Computed values

Q: What does HSE06 hybrid DFT give for iron(III) molybdate (Pbcn)?
A: The theoretical band gap is 3.92 eV.

Q: What does r2SCANh give for Hf15Ti7RuWO48 (Cmm2)?
A: The theoretical band gap is 1.56 eV.

Task: estimate the HSE06 hybrid DFT result for MgB12C2 (Imma).
Answer: theoretical band gap 2.94 eV

Task: estimate the r2SCAN meta-GGA result for Y2FeB6 (Pbam).
Answer: theoretical band gap 0.00 eV